Computed values

Within SevenNet-0 (machine-learned potential), a selenium dopant on a phosphorus site (next to 1 Si and 3 Zn) in ZnSiP2 (R3m) (1 in 14) is found to have a substitution energy of -0.8 eV.